| compound | space group | case | method | remark | result |
|---|---|---|---|---|---|
| amorphous In-Ga-Zn-O (In:Ga:Zn = 2:1:3) | - | O atom (neighbours Zn at 1.85 Å (which has 3 O), Zn at 1.99 Å (4 O), In at 2.25 Å (6 O); 3.67 Å from the defect) at interstitial H (charge -1; as H on metal; nearest metals In at 1.8 Å, In at 2.5 Å, In at 2.9 Å, In at 3.2 Å and Zn at 3.3 Å) | HSE06 on r2SCAN geometries | such values missed their lab check; a learned potential made the glass; usually not the lowest form at this charge | ¹⁷O C_Q 5.44 MHz; asymmetry parameter of the nuclear quadrupole interaction 0.24 |
| wurtzite ZnO | P63mc | vacancy of O next to a vacancy of O, net spin 1 μB at charge +3 and 0 μB at charge +2 | DD-r2SCAN + one-dimensional multiphonon theory with HSE06 coupling | one charge is never the lowest (negative U); the pair isn't bound at some charges; the repulsion is overstated; depends on where the coupling is taken; such values missed their lab check badly, and real capture can be far faster | direct multiphonon hole capture cross-section at 300 K, charge state +2 1.4e-21 cm² |
| B2 adsorbed on Mo(321) | - | - | optB88-vdW//rev-vdW-DF2 | the same calculation in rev-vdW-DF2 missed its lab check | formation energy referenced to gas-phase BH3 and H2 -2.50 eV |
| the gas-phase reaction MgCp(hmds) → MgCp + hmds | - | hmds: bis(trimethylsilyl)amido | PBE0-D3(BJ) | - | Mg-N bond length to the leaving ligand in the reactant 1.924 Å; total Wiberg-Mayer bond order to the leaving ligand 0.35; reciprocal of the compliance constant of the bond that breaks 227 N/m; net charge on the dissociating ligand in the undissociated reactant from Bader analysis -0.86 e; electronic dissociation energy to unrelaxed fragments 402 kJ/mol |
| amorphous In-Ga-Zn oxide (In:Ga:Zn = 5:1:3) | - | mean spectrum of 32 random O atoms, defect-free, 1 eV broadening, energy scale calibrated to ZnO's measured peak | LAK with a full core hole on r2SCAN geometries | not checked against measurements; a learned potential made the glass | σ_peak of the O K-edge absorption (single peak) 0.90 Mb |
| Ru(cyclo[CH2CHCHCHCHCH])(CO)3 adsorbed on Ru/Si-terminated CsCl-type RuSi(110) | - | - | optB88-vdW//rev-vdW-DF2 | the same calculation in rev-vdW-DF2 missed its lab check | ΔEf [Ru(s), CH4(g), H2O(g), H2(g) reference] 10.20 eV |
| amorphous In-Zn oxide (In:Zn = 2:1) | - | 12 non-hydroxyl O atoms (those within 4 Å of the defect) at interstitial H (charge -1; as a hydroxyl; nearest metals In at 2.3 Å, Zn at 2.3 Å, In at 2.4 Å, In at 2.5 Å and In at 2.9 Å) | DFT (r2SCAN) | not checked against measurements; a learned potential made the glass; it may ionize in a larger cell; metals trap two of the electrons, and in HSE06 such forms are almost never as stable as charge +1; includes a lasting rearrangement of the glass; without the cell's charged background, about 0.2 eV higher per unit of positive charge | site-averaged initial-state O 1s CLBE shift relative to the same sites without the defect -0.19 eV |
| amorphous sp²-BN | - | one Kr atom, most stable site in a single supercell, center 3.13 Å from the nearest unperturbed host atom, shortest guest–host distance d(Kr–B) = 3.16 Å, static | r2SCAN+rVV10 | the glass is a bond-switching model | net Bader charge of the krypton atom 0.00 e; maximum displacement d_max of any glass atom 0.07 Å; distortion energy of the glass matrix 0.02 eV |
| zinc blende Al0.67Sc0.33N doped with 12.5% Lu on the cation sites | - | relaxed lattice parameters and positions (zero stress), one Al26Sc16Lu6N48 SQS, no configurational averaging | HSE06 on r2SCAN+rVV10 geometries | this method missed its lab check | computed bandgap (counting any defect levels) 3.71 eV |
| NiSi | Pnma | vacancy-mediated migration of Co, replacing silicon, paired with a silicon vacancy, b the shortest and c the longest axis | optB86b-vdW on r2SCAN geometries | the same calculation in r2SCAN missed its lab check; an upper bound | activation energy of diffusion at a fixed vacancy concentration 0.85 eV |
| amorphous InGaZnO4 with a low mass density of 5.53 g cm⁻³ | - | Zn atom (bonded to 4 O at 1.91 to 1.98 Å), non-defective cell, melt-quench realization 6 | HSE06 on r2SCAN geometries | such values missed their lab check; a learned potential made the glass; the sign means little, as η is near 1 | ⁶⁷Zn NQCC (C_Q) -13.3 MHz |
| Si(100)-(2×1), with one Cl on each dimer atom | - | O atom (bonded to Ru, and to Si of the surface; one of 2 alike) of intact adsorbed RuO4, coverage 0.85 per nm² | r2SCAN ΔSCF on r2SCAN+rVV10 geometries | not checked against measurements; at best metastable, as a reacted form is lower; a bond of the surface opens | O 1s XPS shift due to initial-state effects, relative to Ru-bound O in RuO4 vapor -1.16 eV |